AgAlTe2 [I-42d]
functional: r2SCAN+rVV10
density ρ: 5.36 g cm⁻³
energy above the lowest-energy combination of other phases: -32 meV per atom
cohesive energy per atom: 3.38 eV/atom

Lu2Mo3O12 [Pbcn]
functional: DFT-r2SCAN
density ρ: 4.07 g cm⁻³
energy above the lowest-energy combination of other phases: -17 meV per atom
cohesive energy per atom: 6.21 eV/atom

Rb2Co3Ni6In6Sn5 [R-3m]
functional: r2SCAN+rVV10
density ρ: 7.35 g cm⁻³
cohesive energy per atom: 3.76 eV/atom
Fermi-level density of states: 0.409 per eV per atom

monoclinic Al2 Be1 C36 Si34 [No. 8]
functional: DFT-r2SCAN
density ρ: 3.20 g cm⁻³
energy above the lowest-energy combination of other phases: 27 meV per atom
cohesive energy per atom: 6.35 eV/atom

rhombohedral Be12 Ge1 Se16 Zn3 [No. 160], non-spin-polarized
functional: r2SCANh
density ρ: 4.55 g cm⁻³

chalcopyrite CuBTe2
functional: r2SCAN+rVV10
density ρ: 6.40 g cm⁻³
energy above the lowest-energy combination of other phases: 138 meV per atom
cohesive energy per atom: 3.76 eV/atom

cubic Co2 Cu1 V1 [No. 225]
functional: DFT-r2SCAN
density ρ: 8.46 g cm⁻³
cohesive energy per atom: 4.52 eV/atom
Fermi-level density of states: 0.566 per eV per atom

B2 CuZn
functional: DFT-r2SCAN
density ρ: 8.61 g cm⁻³
energy above the lowest-energy combination of other phases: 2 meV per atom
cohesive energy per atom: 2.79 eV/atom
Fermi-level density of states: 0.23 per eV per atom
measured: density = 8.32 g/cm³ (zhanghengite, calculated from X-ray cell)

hexagonal P4 Sc3 Zr1 [No. 194]
functional: DFT-r2SCAN
density ρ: 3.89 g cm⁻³
energy above the lowest-energy combination of other phases: 43 meV per atom
cohesive energy per atom: 5.55 eV/atom
Fermi-level density of states: 0.34 per eV per atom

triclinic F40 Li1 Ni7 Ti1 Y7 [No. 1]
functional: r2SCAN+U
density ρ: 3.93 g cm⁻³
energy above the lowest-energy combination of other phases: 89 meV per atom

cubic Ca1 Co3 O12 Ti4 [No. 204]
functional: r2SCAN+U
density ρ: 4.82 g cm⁻³
energy above the lowest-energy combination of other phases: 34 meV per atom

CoPt2 [I4/mmm]
functional: DFT-r2SCAN
density ρ: 17.73 g cm⁻³
energy above the lowest-energy combination of other phases: -10 meV per atom
cohesive energy per atom: 5.52 eV/atom
Fermi-level density of states: 0.63 per eV per atom

orthorhombic As1 In1 S3 [No. 36]
functional: vdW-DF-cx
density ρ: 4.41 g cm⁻³
energy above the lowest-energy combination of other phases: 0 meV per atom

CaSn3O7 [P-1]
functional: DFT-r2SCAN
density ρ: 6.04 g cm⁻³
energy above the lowest-energy combination of other phases: 73 meV per atom
cohesive energy per atom: 4.97 eV/atom

rhombohedral S28 Ti15 [No. 155]
functional: r2SCAN+rVV10
density ρ: 3.19 g cm⁻³
energy above the lowest-energy combination of other phases: 20 meV per atom
cohesive energy per atom: 5.25 eV/atom
Fermi-level density of states: 0.45 per eV per atom

tetragonal Ag1 Bi1 Cr4 O14 [No. 79]
functional: DFT-r2SCAN
density ρ: 4.24 g cm⁻³
energy above the lowest-energy combination of other phases: -1 meV per atom
cohesive energy per atom: 4.54 eV/atom

GaZr3N2 [P63/mmc]
functional: DFT-r2SCAN
density ρ: 6.99 g cm⁻³
energy above the lowest-energy combination of other phases: 65 meV per atom
cohesive energy per atom: 6.39 eV/atom
Fermi-level density of states: 0.46 per eV per atom

Hf2IrHg [P4/nmm]
functional: DFT-r2SCAN
density ρ: 16.09 g cm⁻³
energy above the lowest-energy combination of other phases: 118 meV per atom
cohesive energy per atom: 5.57 eV/atom
Fermi-level density of states: 0.50 per eV per atom

monoclinic Cu10 Li12 Te11 [No. 5]
functional: r2SCAN+rVV10
density ρ: 5.70 g cm⁻³
energy above the lowest-energy combination of other phases: 31 meV per atom
cohesive energy per atom: 3.32 eV/atom

orthorhombic As1 Ir1 Se1 [No. 29]
functional: r2SCAN+rVV10
density ρ: 10.89 g cm⁻³
cohesive energy per atom: 5.07 eV/atom
measured: As1 Ir1 Se1 (pyrite-type derivative): density = 10.97 g/cm³ (298 K, X-ray density)

monoclinic Ir2 Se1 Sn1 Te2 [No. 4]
functional: r2SCAN+rVV10
density ρ: 10.95 g cm⁻³
energy above the lowest-energy combination of other phases: -27 meV per atom
cohesive energy per atom: 4.78 eV/atom

tetragonal Au1 Fe4 Pt3 [No. 139]
functional: DFT-r2SCAN
density ρ: 14.74 g cm⁻³
energy above the lowest-energy combination of other phases: 39 meV per atom
cohesive energy per atom: 5.10 eV/atom
Fermi-level density of states: 0.53 per eV per atom

cubic thallium(I) telluride [No. 225]
functional: DFT-PBEsol
density ρ: 7.88 g cm⁻³
Fermi-level density of states: 0.03 per eV per atom

orthorhombic Br3 In1 Zn1 [No. 62]
functional: r2SCAN+rVV10
density ρ: 5.16 g cm⁻³
energy above the lowest-energy combination of other phases: 31 meV per atom
cohesive energy per atom: 2.63 eV/atom

monoclinic Bi6 Nb5 Se16 [No. 8]
functional: r2SCAN+rVV10
density ρ: 7.76 g cm⁻³
energy above the lowest-energy combination of other phases: 23 meV per atom
cohesive energy per atom: 4.12 eV/atom
Fermi-level density of states: 0.42 per eV per atom

tetragonal As4 In4 Te1 Zn1 [No. 82]
functional: DFT-r2SCAN
density ρ: 5.55 g cm⁻³
energy above the lowest-energy combination of other phases: 29 meV per atom
cohesive energy per atom: 2.88 eV/atom

tetragonal Ru2 Si2 Sm1 [No. 129]
functional: DFT-r2SCAN
density ρ: 8.03 g cm⁻³
energy above the lowest-energy combination of other phases: 147 meV per atom
Fermi-level density of states: 0.56 per eV per atom

Ba3Pt2TiO9 [P63/mmc]
functional: DFT-r2SCAN
density ρ: 8.10 g cm⁻³
energy above the lowest-energy combination of other phases: -4 meV per atom
cohesive energy per atom: 5.48 eV/atom

monoclinic Hg2 S1 Se3 Zn2 [No. 7]
functional: r2SCAN+rVV10
density ρ: 6.76 g cm⁻³
energy above the lowest-energy combination of other phases: 44 meV per atom
cohesive energy per atom: 2.54 eV/atom

monoclinic Cs2 Se3 Si1 [No. 12]
functional: r2SCAN+rVV10
density ρ: 4.06 g cm⁻³
energy above the lowest-energy combination of other phases: -34 meV per atom
cohesive energy per atom: 3.60 eV/atom

tetragonal As2 Ca1 Si1 [No. 122]
functional: DFT-r2SCAN
density ρ: 3.75 g cm⁻³
energy above the lowest-energy combination of other phases: 73 meV per atom
cohesive energy per atom: 3.82 eV/atom

orthorhombic Cu2 In3 Mn2 [No. 62]
functional: DFT-r2SCAN
density ρ: 7.54 g cm⁻³
energy above the lowest-energy combination of other phases: 117 meV per atom
cohesive energy per atom: 3.03 eV/atom
Fermi-level density of states: 0.48 per eV per atom